First-principles data

Task: estimate the RPBE result for H diffusion along the coincidence interface of Ru(0001) with N-terminated WC-type TaN(0001) (matched at 16:13 surface cells, rotated by 13.9°, TaN strained by 2.2% and 2.2%) (remark: the same calculation in r2SCAN missed its lab check; an idealized interface).
Answer: excess energy of H on a substitutional site over the most favorable H configuration there 0.00 eV and relative energy of interstitial H, referenced to the most stable H state there 0.03 eV

Q: What does r²SCAN give for diffusion of hydrogen atoms through the body-centred cubic tungsten lattice (remark: this method missed its lab check)?
A: The excess energy of H on a substitutional site over the most favorable H configuration there is 2.30 eV and the relative energy of interstitial H, referenced to the most stable H state there is 0.00 eV.